Task: estimate the DFT (PBEsol) result for As$_6$CdGa$_2$In$_5$Sb$_2$ (No. 1) (short dopant–dopant distance) (remark: doubtful).
Answer: interaction energy of the pair (negative for attraction) 0.082 eV